Simulation summary

A Rh_{Al} center in α-Al₂O₃ (charge -1, spin 1/2, about C1 symmetry, nucleus: O with 3 Al at 1.77 to 1.89 Å and 1 Rh at 2.16 Å, 2.16 Å from the atom with the most spin) was studied in r2SCAN on HSE06 geometries, where its ¹⁷O NQCC equals 2.07 MHz and its net spin within the atom's Voronoi cell equals 0.087 electrons.